First-principles data

Zr3Ga (space group Pmmn, No. 59), in the Ti3Ga lattice | r2SCAN meta-GGA | mean nearest-neighbor separation: 2.735 Å | ⟨d_NN⟩ (Zr site, 12-fold coordination): 2.855 Å
Si3C (space group P63mc, No. 186) | DFT (PBEsol) | formation energy from the elements: 0.27 eV/atom
Bi3SbP4S4 (space group P1) | r²SCAN+D3(BJ) (remark: doubtful: the reference from which the result counts may be unsound) | mixing enthalpy with respect to P1 SbPS and P1 BiPS: -9.715 meV per atom
In4GaP4Sb (space group Imm2) | HSE06 hybrid DFT | unit-cell parameter a: 4.193 Å | b-axis length: 4.195 Å | c: 29.82 Å | mass density: 4.905 g cm⁻³ | mean nearest-neighbor separation: 2.545 Å | minimum distance from Sb to its nearest neighbors: 2.754 Å
LaIBr2 (space group Cmc21, No. 36) | HLE17 (remark: doubtful) | calculated smallest direct gap: 1.239 eV
Sr3Zn (space group P4/mmm) | vdW-DF2 | in-plane ρλ product: 26.91 10⁻¹⁶ Ω m² | ρλ along the c-axis: 25.79 10⁻¹⁶ Ω m²
RbMgBi (space group P4/nmm, No. 129) | mBEEF | V/N: 36.4 A^3/atom
Ti3Co6Ni2Pt (space group C2/m, No. 12) | MACE-MPA-0 (machine-learned potential) | V/N: 12.2 A^3/atom